Simulation summary

Within rev-vdW-DF2, the reaction (MeCp)* + O* → cyclo[C(CH2)CHCHCHCH]* + OH* on Ru(0001) is found to have a C-H bond length in the transition state (breaking bond) of 1.38 Å, a d(H–O) at the transition state for the incipient bond of 1.35 Å, an absolute value of the transition-state imaginary frequency, frozen slab of 1369 cm⁻¹, a transition-state net Bader charge of the adsorbate of -1.06 e and a ΔZPE‡ (forward) of -0.14 eV.

Within rev-vdW-DF2, the reaction Ir(hfac)(CO)2* + O* → Ir(CF3C(O)CC(CF3)O)(CO)2* + OH* on Ir(111) (hfac: hexafluoroacetylacetonate) is found to have a C-H bond length in the transition state (breaking bond) of 1.52 Å, a d(H–O) at the transition state for the incipient bond of 1.17 Å, an absolute value of the transition-state imaginary frequency, frozen slab of 1217 cm⁻¹, a transition-state net Bader charge of the adsorbate of -1.24 e and a ΔZPE‡ (forward) of -0.17 eV.

Within rev-vdW-DF2, c-[CCCHCHCHCH]* + O* → c-[CCCCHCHCH]* + OH* on Mo(321) (remark: the barrier may be too low, as DFT didn't follow the whole path) is found to have a C-H bond length in the transition state (breaking bond) of 1.67 Å, a d(H–O) at the transition state for the incipient bond of 1.09 Å, an absolute value of the transition-state imaginary frequency, frozen slab of 406 cm⁻¹, a transition-state net Bader charge of the adsorbate of -2.56 e and a ΔZPE‡ (forward) of -0.13 eV.

Within rev-vdW-DF2, the surface reaction cyclo[C(CH2)CHCHCHCH](ads) → cyclo[C(CH)CHCHCHCH](ads) + H(ads) on Rh(211) is found to have a C-H bond length in the transition state (breaking bond) of 1.68 Å, an absolute value of the transition-state imaginary frequency, frozen slab of 773 cm⁻¹, a transition-state net Bader charge of the adsorbate of -0.30 e and a ΔZPE‡ (forward) of -0.15 eV.